Calculated properties

1. amorphous InGaZnO4, Zn atom (neighbours O at 1.88, 1.94 and 1.97 Å; nearest metal Zn at 2.95 Å; 2.09 Å from the defect) at an O vacancy (charge +1; the missing O was bonded to 1 In, 1 Ga and 1 Zn; nearest metals In at 1.9 Å, Zn at 2.1 Å, Ga at 2.3 Å, In at 3.0 Å and In at 3.4 Å): LAK on r2SCAN geometries (remark: a learned potential made the glass; it may ionize in a larger cell; this form is never the stable one in HSE06) local s spin magnetization inside the PAW sphere 0.022 electrons, p-orbital spin population in the atom's PAW sphere 0.026 electrons, d-orbital spin population in the atom's PAW sphere 0.011 electrons